{"compound": "(111) face of bare copper", "system": "ordered monolayer of the alcohol C8H18O (R-OH → RO* + ½ H2, R = octyl)", "method": "optB88-vdW on rev-vdW-DF2 geometries", "remark": "not checked against measurements; a small difference, which magnifies errors", "reaction energy per added molecule (on going from 3.64 to 4.55 per nm², negative if favourable) [eV]": -1.0, "reaction energy per added molecule (on going from 4.55 to 5.21 per nm², negative if favourable) [eV]": -0.8}
{"compound": "bare monoclinic HfO2(-111) substrate", "system": "ordered monolayer of the thiol C10H5F17S (R-SH → RS* + H*, R = 1H,1H,2H,2H-perfluorodecyl, H* on a surface anion)", "method": "r2SCAN+rVV10 on rev-vdW-DF2 geometries", "remark": "not checked against measurements; a small difference, which magnifies errors; at one density or more, protons moved, so the layer isn't quite the equation's product", "reaction energy per added molecule (on going from 2.29 to 3.44 per nm², negative if favourable) [eV]": -1.7}